First-principles data

Compound  Symmetry  System  Theory  Valence band maximum below the vacuum level [eV]
(101)-oriented MoGdO4 surface  I4_1/amd, #141  terminated by Gd over 2 O, from the bulk band edges  r2SCAN+U  3.11
(001)-oriented ordered Cs0.4Li0.6I surface  C2/m, #12  terminated by half a plane of Li over I, from the bulk band edges  r2SCAN+rVV10  6.40